Computed values

neutral loss of NH2 on electron ionization of gaseous MoO(NH2) (products: MoO⁺ + NH2 + 2 e⁻); B2GP-PLYP-D3(BJ)//ωB97X-D3(BJ) (remark: not checked against measurements; a ground state's spin is unsure); 0 K thermochemical limit for the reaction 11.46 eV
gas-phase DEA reaction Al(CF3)Cl + e⁻ → Al(CF3)⁻ + Cl; CCSD(T)//ωB97X-D3(BJ) (remark: not checked against measurements); 0 K thermochemical limit for the reaction 2.65 eV